DFT results

| Formula | Space group | Case | Theory | Remark | Result | experiment |
|---|---|---|---|---|---|---|
| tetragonal TiSb2 (101) surface | I4/mcm | film thickness 4.3 Å | r2SCAN+SOC | - | density of states within about 0.2 eV of the Fermi level 0.859 states/eV per atom | - |
| monoclinic MgSiO3 (001) surface | C2/m | film thickness 22.1 Å | SevenNet-0 (machine-learned potential) | - | surface energy 1.4 J/m² | - |
| Cd4Te3Se | P-43m | - | PET-MAD-S 1.6 (machine-learned potential) | - | bulk modulus 40 GPa | - |
| BaSrPb6 | Fm-3m | - | PBE | doubtful: the cell and its end members may not have kept one structure | energy of mixing from SrPb3 and BaPb3 in the Pm-3m structure 5.171 meV/atom | - |
| Si2CGe | P3m1 | Bi substituting for Ge, 1 in 9 | PBEsol | - | lattice constant a 3.433 Å; lattice constant c 5.993 Å; mean distance from the doped site to its 4 nearest neighbours 2.567 Å; change in volume per atom 1.904 % | - |
| trigonal SnSi7 | P3m1 | - | PBEsol | - | lattice constant a 3.913 Å; lattice constant c 13.00 Å | - |
| trigonal TaWSSe3 | P3m1 | - | r2SCAN+rVV10 | doubtful | density of states within about 0.4 eV of the Fermi level 0.329 states/eV per atom | - |
| trigonal AuCu3Sn4 (10-10) surface | P-3m1 | film thickness 7.4 Å | PBEsol | doubtful: it includes the strain energy of another functional's geometry | surface energy 1.0 J/m² | - |
| rock-salt LiBr (001) surface | - | film thickness 13.5 Å | PBEsol | - | surface energy 0.1 J/m² | - |
| orthorhombic EuAg3Au2 | Cmmm | - | PBE | - | largest spin moment on one atom 6.777 μB | - |
| antifluorite Na2Se (110) surface | - | film thickness 19.3 Å | PBE | - | calculated smallest direct gap 2.007 eV | - |
| tetragonal ZnIn2 | I4/mcm | Cd(Zn) defect, doped with 25% cadmium | LDA | - | density of states within about 0.4 eV of the Fermi level 0.397 states/eV per atom | - |
| In2Sn | - | (001)-oriented film, ~7 Å thick ({110} of the parent tetragonal lattice), outermost In replaced by Mg | PBEsol | - | density of states within about 0.2 eV of the Fermi level 0.526 states/eV per atom | - |
| orthorhombic InI (100) surface | Cmcm | film thickness 9.5 Å | PBEsol | - | surface energy 0.2 J/m² | - |
| hexagonal Co2CuAg | P-6m2 | - | AM05 | - | density of states within about 0.4 eV of the Fermi level 1.133 states/eV per atom; spin polarisation near the Fermi level -69.92 %; largest spin moment on one atom 1.719 μB | - |
| monoclinic In2Te2S | Cm | - | LDA | - | volume 30 Å³ per atom | - |
| TlSe-type TlInTe2 (101) surface | - | film thickness 10.7 Å | PET-OMat-S (machine-learned potential) | - | surface energy 0.3 J/m² | - |
| trigonal SnO2 (0001) surface | P3221 | film thickness 6.4 Å | LDA | - | electron affinity 6.5 eV | SnO2 (P42/mnm): electron affinity 4.8 eV |
| trigonal NbSi3C4 | P3m1 | P(C) defect (site 2 of 4), substituted fraction x = 1/16 | BLYP | - | density of states within about 0.4 eV of the Fermi level 0.276 states/eV per atom | - |
| tetragonal Fe2CoNi | P4/mmm | - | MACE-MPA-0 (machine-learned potential) | without LO-TO splitting | highest zone-center phonon frequency 248 cm⁻¹ | - |
| rutile-type ZrO2 (100) surface | - | film thickness 7.4 Å | PBE | - | mean distance to the nearest neighbour 2.027 Å; distance between the film's outermost nuclei 6.885 Å; shortest distance between two atoms 2.001 Å | - |
| w-BN | P63mc | neutral B vacancy, 36-atom cell | PBE | - | mean outward shift of the defect site's first shell of neighbours 0.150 Å; largest shift of a host atom 0.152 Å | - |
| orthorhombic LiBC5 | Amm2 | - | PBE | - | lattice constant a 3.862 Å; lattice constant b 7.646 Å; lattice constant c 4.429 Å | - |
| trigonal H2NiO2 | P-3m1 | atomically thin sheet, 2-layer stack | HSE06 | - | largest spin moment on one atom 1.728 μB | - |
| Ni2SiGe | Pmc21 | (010) surface, 5.6 Å film | PBEsol | - | work function 4.5 eV | - |
| tetragonal ZrTi3O8 | I-42m | - | r2SCAN | doubtful: the cell and its end members may not have kept one structure | energy of mixing from ZrO2 and TiO2 in the P42/nmc structure -5.288 meV/atom | - |
| tetragonal Mg4Ag5Cd (110) surface | P4/mmm | film thickness 9.5 Å | PBE | doubtful | density of states within about 0.2 eV of the Fermi level 0.373 states/eV per atom | - |
| Al | - | - | PBE | - | Poisson's ratio (Hill average) 0.345; longitudinal speed of sound in a polycrystal 6.460 km/s; transverse speed of sound in a polycrystal 3.139 km/s; elastic Debye temperature 412.0 K | Poisson's ratio 0.345 (fcc), longitudinal speed of sound 6.35 km/s (commercial-purity 2S-O), transverse speed of sound 3080 m/s, or 3.08 km/s (mean value), Debye temperature 395 K (approximate value) |
| AgCuAl2 | R3m | (11-20) surface, 4.3 Å film | r2SCAN | - | work function 4.2 eV | - |
| Pb4Hf2ZrSnO12 | Amm2 | - | r2SCAN | doubtful: the cell and its end members may not have kept one structure | energy of mixing from Pb2HfZrO6 and Pb2HfSnO6 in the Pmm2 structure -6.142 meV/atom | - |
| orthorhombic TaTiSi2 (010) surface | Pmc21 | film thickness 5.0 Å | PBE | - | work function 4.5 eV | - |
| tetragonal Sr2ZrSnO6 | I4/m | Sr(Zr)^0 defect, 40-atom cell, μi = μi(pure element) | PBE | - | formation energy 8.4 eV | - |